## α-Al2O3 (R-3c), Li on Al's site, charge -2, C3 symmetry
RPBE at r2SCAN's lattice results
interatomic distance d_Li–O from the defect Li, averaged over 3 adjacent O atoms: 1.900 Å